DFT results

PET-OMat-S (machine-learned potential) predicts that BaRhGeSi2 (I4mm) (remark: without LO-TO splitting) has a highest zone-center phonon of 293 cm-1.

PET-OMAD-S (machine-learned potential) gives HgAg$_2$SiSTe$_3$ (Cm) (remark: without LO-TO splitting) a highest zone-center phonon of 507 cm-1.

MACE-MPA-0 (machine-learned potential) gives Cu$_4$FeS$_4$ (I$\bar{4}$2m) (+3% uniaxial strain along [001]) (remark: without LO-TO splitting) a highest zone-center phonon of 329 cm-1.

r2SCAN meta-GGA gives PtCo$_3$N (Pm$\bar{3}$m) (remark: without LO-TO splitting) a highest zone-center phonon of 600 cm-1.

GGA-PBEsol predicts that Cd$_2$RaAs$_2$ (P$\bar{3}$m1) (remark: without LO-TO splitting) has a highest zone-center phonon of 162 cm-1.

r2SCAN meta-GGA predicts that ZnAuY$_4$ (P4/mmm) (remark: without LO-TO splitting) has a highest zone-center phonon of 143 cm-1.

HSE06 hybrid DFT predicts that PbCa$_4$Te$_5$ (I4/mmm) (+1.8% shear strain between [100] and [001]) (remark: without LO-TO splitting) has a highest zone-center phonon of 186 cm-1.

DFT-LDA gives YSbO$_3$ (R3m) (at 1.5 GPa) (remark: without LO-TO splitting) a highest zone-center phonon of 682 cm-1.

GGA-PBEsol gives CuBeP (R$\bar{3}$m) (remark: without LO-TO splitting) a highest zone-center phonon of 466 cm-1.

PET-OMat-S (machine-learned potential) gives HgGa4Bi4Te (R3m) (on the lattice of HgGa4Sb4Te) (remark: without LO-TO splitting) a highest zone-center phonon of 208 cm-1.

GGA-PBEsol predicts that CsTlBr2 (R-3m) (remark: without LO-TO splitting) has a highest zone-center phonon of 90 cm-1.

GGA-PBEsol predicts that hexagonal Co$_3$N (+0.75% uniaxial strain along [0001]) (remark: without LO-TO splitting) has a highest zone-center phonon of 589 cm-1.

r2SCAN meta-GGA gives Cd$_2$Ca$_2$AsS$_2$Cl (Imm2) (on the lattice of Ca2Mg2AsS2Cl) (remark: without LO-TO splitting) a highest zone-center phonon of 310 cm-1.

MACE-MPA-0 (machine-learned potential) predicts that BaAuInGe2 (I4mm) (remark: without LO-TO splitting) has a highest zone-center phonon of 150 cm-1.

PET-MAD-S 1.6 (machine-learned potential) gives HgSiF$_6$ (R$\bar{3}$) (on the lattice of HgGeF6) (remark: without LO-TO splitting) a highest zone-center phonon of 674 cm-1.

DFT-LDA gives TiS (I4$_1$md) (remark: without LO-TO splitting) a highest zone-center phonon of 398 cm-1.